low-density amorphous InGaZnO₄ (4.75 g/cm³), Zn atom (bonded to 4 O; 2.81 Å from the defect) at an O vacancy holding two H (charge +2; as one H on metal and a hydroxyl; the missing O was bonded to 1 Ga and 2 Zn; nearest metals Ga at 1.8 Å, Zn at 2.5 Å, Zn at 2.8 Å, In at 3.1 Å and Ga at 3.7 Å) | HSE06 on r2SCAN geometries (remark: such values missed their lab check; a learned potential made the glass) | C_Q (e²qQ/h) of ⁶⁷Zn: 25.9 MHz